Simulation summary

* wurtzite AlN (P63mc), Y on Al's site next to interstitial H, in its lowest form at each charge: DD-r2SCAN (remark: not checked against measurements) lowest of the three principal elastic dipole components, charge -1, Fermi level pinned to the VBM (positive = lattice dilation) 14.8 eV, intermediate principal double-force moment of the defect (elastic dipole, positive = expansive), charge -1, Fermi level at the top of the valence band 23.5 eV, maximum principal elastic dipole, charge -1, E_F − E_VBM = 0 (positive for expansion) 30.5 eV
* ionization equilibrium [Ge(H3SiO4)(OH)4]⁻ ⇌ H⁺ + [Ge(H2SiO4)(OH)4]²⁻ in water, ligand, in any protonation state: silicate: ωB97M-V/SMD//B3LYP-D4 with no outer waters and a literature proton hydration energy (remark: this method missed its lab check; the method's mean absolute error on like measurements is 4.1 log units) dissociation constant (pKa, 25 °C) 15.5, standard reaction Gibbs energy at 25 °C 88.7 kJ mol⁻¹